First-principles data

Crystal & System & Method & Remark & Result \\
\hline
amorphous In-Ga oxide (In:Ga = 3:1) & O atom (bonded to 2 In and 1 Ga; 3.66 Å from the defect) at interstitial H (charge -1; as a hydroxyl; nearest metals Ga at 2.3 Å, In at 2.7 Å, In at 2.8 Å, In at 2.9 Å and In at 3.1 Å) & r2SCAN meta-GGA & such values missed their lab check; a learned potential made the glass; metals trap two of the electrons, and in HSE06 such forms are almost never as stable as charge +1; includes a lasting rearrangement of the glass & ¹⁷O quadrupolar coupling constant C_Q 5.39 MHz; EFG asymmetry parameter η 0.86 \\
hafnium at the [1-10] tilt Σ11 (113) symmetric coincidence-site-lattice grain boundary in FCC Cu & Γ = 1/0.85 atoms/nm² & GGA-PBEsol & the same calculation in r2SCAN missed its lab check & segregation energy at the most stable site, relative to a substitutional site in bulk Cu (negative = favorable segregation) -0.40 eV \\